{"compound": "tetragonal TcReTiTe", "space_group": "P4/nmm", "system": "element: Te", "method": "harmonic phonons in HSE06 (as a correction to r²SCAN's)", "rms vibrational amplitude of tellurium along a single axis at 0 K with the HSE06 hybrid functional [Å]": 0.0295, "rms vibrational amplitude of tellurium along a single axis at 298 K with the HSE06 hybrid functional [Å]": 0.054}